compound  case  functional  remark  lower bound on the base-10 logarithm of the uptake rate on Cu(111) relative to SiO2 at 150 °C  log10(uptake rate on Cu(111) / uptake rate on SiO2) at 150 °C, upper limit
bare Cu(111) versus amorphous SiO2 with 4.1 OH per nm²  initial uptake of Hf(NO3)4 after the inhibitor acetylacetone (enol) (100 Pa; a layer with a one-molecule gap in each cell wherever it stays), precursor at 10 Pa  transition-state theory on optB88-vdW//r²SCAN+rVV10 (no better than guessing on published processes)  r2SCAN+rVV10 missed its lab check on sticking probabilities; first steps on ideal surfaces, not a film's selectivity; one patch of a glass that a learned potential made; the limits are for a further step that takes 1 s or no time; the slab has a lower form; this approach missed its lab check on selectivity; uptake on Cu(111) may be too high  0.0  1.5